compound, symmetry, functional, remark, formation energy referenced to the F-43m phases of InN and InBi [meV atom⁻¹]
In4Bi3N, P-43m, HSE06, doubtful: it includes the strain energy of another functional's geometry, 241.9